Simulation summary

r²SCAN+rVV10 run on Cl-covered In0.5Ga0.5As(110) at a coverage of 5.5 Cl atoms/nm², starting from the clean surface, 1.46 nm² cell (remark: a rebuilt layer, which a real surface needn't reach; from a provisional projection; the alloy is an ordered stand-in) finished: mean ICOHP of the intact back bonds to As before the modification (lifted surface In bonded to 2 Cl of the added atoms) = -4.79 eV, mean ICOHP of the intact back bonds to As after the modification (lifted surface In bonded to 2 Cl of the added atoms) = -4.13 eV
r²SCAN+rVV10 run on F-covered GaAs(110) at a coverage of 8.9 F atoms/nm², starting from the clean surface, 1.35 nm² cell (remark: a rebuilt layer, which a real surface needn't reach; from a provisional projection) finished: mean ICOHP of the intact back bonds to As before the modification (surface Ga bonded to 1 F of the added atoms) = -5.08 eV, mean ICOHP of the intact back bonds to As after the modification (surface Ga bonded to 1 F of the added atoms) = -5.20 eV